CrMoO3 in R-3
functional: r²SCAN+U
site magnetic moment (max.): 2.42 μB
magnetization: 0.00 T
lowest energy among non-FM spin configurations, referenced to FM: -171 meV per magnetic atom

Mg3MnRu3Sb3O20 in Cmm2
functional: HSE06
theoretical lowest direct bandgap: 0.94 eV

Ge1 Pd1 V1 in I-4m2, No. 119, double counting: fixed, bands: r2scan, kelvin: 600
functional: r²SCAN+DMFT at 600 K with a fixed double counting, paramagnetic
DMFT spectral gap in the paramagnetic state: 0.0 eV
maximum persistent local moment μ_loc (one Cartesian component, paramagnetic DMFT): 1.33 μB
maximum root-mean-square z component of the instantaneous local moment in DMFT: 2.24 μB

NaAlTe2 in I-42d
functional: r²SCAN
bulk modulus B_0: 24 GPa